## Ga3 Ir1 in Pm$\bar{3}$n
PBE results
net magnetic moment μ: 0.00 μB/atom

## A15 Ti$_3$Hg
PBE results
net magnetic moment μ: 0.00 μB/atom

## CaMn2PN4 in I-42m
r2SCAN results
net magnetic moment μ: 0.00 μB/atom

## F6 In1 Na1 Ni1 in P312
r²SCAN+U results
remark: the magnetic order is undecided
net magnetic moment μ: 0.22 μB/atom

## Nb2 Pd1 S5 in Cmcm
r²SCAN+rVV10 results
net magnetic moment μ: 0.00 μB/atom

## LaPCl in C2/m
r²SCAN+rVV10 results
net magnetic moment μ: 0.00 μB/atom

## Hg1 La3 N1 in Pm$\bar{3}$m
r2SCAN results
net magnetic moment μ: 0.00 μB/atom

## Bi1 Br1 Rh1 in P2$_1$/c
r²SCAN+rVV10 results
net magnetic moment μ: 0.00 μB/atom

## B2 PdAl in Pm-3m
r2SCAN results
net magnetic moment μ: 0.00 μB/atom

## Br8 Re1 S2 in C2/m
r²SCAN+rVV10 results
net magnetic moment μ: 0.00 μB/atom

## CeFe4Sb12 skutterudite
r2SCAN results
net magnetic moment μ: 0.00 μB/atom

## Ac1 F7 Ni1 in P2$_1$
r2SCAN results
net magnetic moment μ: 0.00 μB/atom

## Ca4 Fe1 O5 in C2/m
PBE+U results
net magnetic moment μ: 0.00 μB/atom

## Y2Mo3Si4 in P21/c
PBE results
net magnetic moment μ: 0.00 μB/atom

## As2 Cs1 Li1 Sn1 in I$\bar{4}$m2
r2SCAN results
net magnetic moment μ: 0.00 μB/atom

## Cu2 P3 Rh4 in I4/mmm
r2SCAN results
net magnetic moment μ: 0.00 μB/atom

## Ge1 Ir1 Sc1 in Pnma
r2SCAN results
net magnetic moment μ: 0.00 μB/atom

## Ba2 F6 Zn1 in I4/mmm
PBE0 results
net magnetic moment μ: 0.00 μB/atom

## Rh3 Se4 in C2/m
r2SCAN results
net magnetic moment μ: 0.00 μB/atom

## Cl1 H2 Mg1 P1 in Pmm2
r2SCAN results
net magnetic moment μ: 0.00 μB/atom

## O3-NaTiO$_2$ in R$\bar{3}$m
HSE06 results
net magnetic moment μ: 0.00 μB/atom

## Cu1 F6 Sr2 in I4/mmm
r2SCAN results
net magnetic moment μ: 0.00 μB/atom

## Ge1 S4 Sr2 in P2$_1$
r2SCAN results
net magnetic moment μ: 0.00 μB/atom

## ZnCrF5 in C2/c
r²SCAN+U results
remark: the magnetic order is undecided
net magnetic moment μ: 0.43 μB/atom